Simulation summary

Tc2N in P6_3/mmc, no. 194 was studied in r2SCAN, where its depth of absorption at 30.4 nm by TDDFT equals 20.7 nm, its depth of absorption at 58.4 nm by TDDFT equals 4.4 nm, its reflectance at 30.4 nm by TDDFT equals 0.38 % and its reflectance at 58.4 nm by TDDFT equals 31.0 %. MoRuB4 in P-6m2, no. 187 was studied in r2SCAN, where its depth of absorption at 30.4 nm by TDDFT equals 16.8 nm, its depth of absorption at 58.4 nm by TDDFT equals 5.9 nm, its reflectance at 30.4 nm by TDDFT equals 0.92 % and its reflectance at 58.4 nm by TDDFT equals 42.0 %. Within r2SCAN, Tc4Os4CN in P3m1, no. 156 is found to have a depth of absorption at 30.4 nm by TDDFT of 20.3 nm, a depth of absorption at 58.4 nm by TDDFT of 3.9 nm, a reflectance at 30.4 nm by TDDFT of 0.76 % and a reflectance at 58.4 nm by TDDFT of 37.8 %. Si3C in P-4m2 was studied in r2SCAN, where its depth of absorption at 30.4 nm by TDDFT equals 105.9 nm, its depth of absorption at 58.4 nm by TDDFT equals 31.9 nm, its reflectance at 30.4 nm by TDDFT equals 0.35 % and its reflectance at 58.4 nm by TDDFT equals 11.9 %. ReRuOs in P2_1/m, no. 11 was studied in r2SCAN, where its depth of absorption at 30.4 nm by TDDFT equals 24.2 nm, its depth of absorption at 58.4 nm by TDDFT equals 3.7 nm, its reflectance at 30.4 nm by TDDFT equals 0.86 % and its reflectance at 58.4 nm by TDDFT equals 42.4 %. LiAlSi in F-43m was studied in r2SCAN, where its depth of absorption at 30.4 nm by TDDFT equals 486.6 nm, its depth of absorption at 58.4 nm by TDDFT equals 144.6 nm, its reflectance at 30.4 nm by TDDFT equals 0.08 % and its reflectance at 58.4 nm by TDDFT equals 2.4 %. Within r2SCAN, lonsdaleite Si is found to have a depth of absorption at 30.4 nm by TDDFT of 250.5 nm, a depth of absorption at 58.4 nm by TDDFT of 92.5 nm, a reflectance at 30.4 nm by TDDFT of 0.17 % and a reflectance at 58.4 nm by TDDFT of 5.6 %. Within r2SCAN, rutile GeO2 in P42/mnm is found to have a depth of absorption at 30.4 nm by TDDFT of 16.8 nm, a depth of absorption at 58.4 nm by TDDFT of 5.3 nm, a reflectance at 30.4 nm by TDDFT of 1.46 % and a reflectance at 58.4 nm by TDDFT of 23.8 %. Ru2AlSi in Fm-3m, no. 225 was studied in r2SCAN, where its depth of absorption at 30.4 nm by TDDFT equals 29.8 nm, its depth of absorption at 58.4 nm by TDDFT equals 6.9 nm, its reflectance at 30.4 nm by TDDFT equals 0.79 % and its reflectance at 58.4 nm by TDDFT equals 30.0 %. Within r2SCAN, Sr3MgIrO6 in R-3c is found to have a depth of absorption at 30.4 nm by TDDFT of 16.7 nm, a depth of absorption at 58.4 nm by TDDFT of 8.4 nm, a reflectance at 30.4 nm by TDDFT of 2.16 % and a reflectance at 58.4 nm by TDDFT of 6.6 %. Within r2SCAN, RuAs in P6_3/mmc, no. 194 is found to have a depth of absorption at 30.4 nm by TDDFT of 25.1 nm, a depth of absorption at 58.4 nm by TDDFT of 7.6 nm, a reflectance at 30.4 nm by TDDFT of 0.58 % and a reflectance at 58.4 nm by TDDFT of 26.0 %. Within r2SCAN, WRe8C in R3m, no. 160 is found to have a depth of absorption at 30.4 nm by TDDFT of 31.4 nm, a depth of absorption at 58.4 nm by TDDFT of 4.2 nm, a reflectance at 30.4 nm by TDDFT of 0.27 % and a reflectance at 58.4 nm by TDDFT of 47.9 %. Within r2SCAN, V2IrC in R-3m, no. 166 is found to have a depth of absorption at 30.4 nm by TDDFT of 16.0 nm, a depth of absorption at 58.4 nm by TDDFT of 5.5 nm, a reflectance at 30.4 nm by TDDFT of 0.67 % and a reflectance at 58.4 nm by TDDFT of 25.1 %. Be2Si8C9 in P3m1, no. 156 was studied in r2SCAN, where its depth of absorption at 30.4 nm by TDDFT equals 52.7 nm, its depth of absorption at 58.4 nm by TDDFT equals 10.0 nm, its reflectance at 30.4 nm by TDDFT equals 0.79 % and its reflectance at 58.4 nm by TDDFT equals 41.8 %. NiAs-type AlP was studied in r2SCAN, where its depth of absorption at 30.4 nm by TDDFT equals 320.5 nm, its depth of absorption at 58.4 nm by TDDFT equals 61.5 nm, its reflectance at 30.4 nm by TDDFT equals 0.27 % and its reflectance at 58.4 nm by TDDFT equals 11.8 %. Within r2SCAN, Be2SiC2 in P-4m2, no. 115 is found to have a depth of absorption at 30.4 nm by TDDFT of 54.7 nm, a depth of absorption at 58.4 nm by TDDFT of 9.0 nm, a reflectance at 30.4 nm by TDDFT of 0.96 % and a reflectance at 58.4 nm by TDDFT of 41.5 %. Within r2SCAN, Na2Sr2N in P-3m1 is found to have a depth of absorption at 30.4 nm by TDDFT of 38.2 nm, a depth of absorption at 58.4 nm by TDDFT of 31.9 nm, a reflectance at 30.4 nm by TDDFT of 0.27 % and a reflectance at 58.4 nm by TDDFT of 0.60 %.